DFT results

At the r2SCAN level, Bi2 Nb4 Ni1 in I4/mcm shows a computed band gap with spin-orbit coupling of 0.00 eV.

At the r2SCAN+rVV10 level, Am1 K1 Se2 in R-3m shows a computed band gap with spin-orbit coupling of 0.00 eV.

At the r2SCAN level, Ca2Ir3PdAs4 in P-4m2 shows a computed band gap with spin-orbit coupling of 0.00 eV.

According to r2SCAN, Ir4 Si4 Sr3 in Immm has a computed band gap with spin-orbit coupling of 0.00 eV.

According to r2SCAN, Sb2 Ti5 Zn1 in I4/mcm has a computed band gap with spin-orbit coupling of 0.00 eV.

According to r2SCAN, Ag1 Au1 La2 in Pmc2_1 has a computed band gap with spin-orbit coupling of 0.00 eV.

At the HSE06 level, shandite Co3InSnS2 shows a computed band gap with spin-orbit coupling of 0.00 eV.

According to r2SCAN, ScTa2O6 in P321 has a computed band gap with spin-orbit coupling of 0.00 eV.

At the r2SCAN+rVV10 level, Ca6SbSe4 in Cmcm shows a computed band gap with spin-orbit coupling of 0.00 eV.

According to r2SCAN, Cu1 Mn1 Rh1 Sn1 in F-43m has a computed band gap with spin-orbit coupling of 0.00 eV.

According to HSE06, O16 Sn7 Ti1 in Immm has a computed band gap with spin-orbit coupling of 3.39 eV.

At the r2SCAN level, Au7 Cr1 in Fm-3m shows a computed band gap with spin-orbit coupling of 0.00 eV.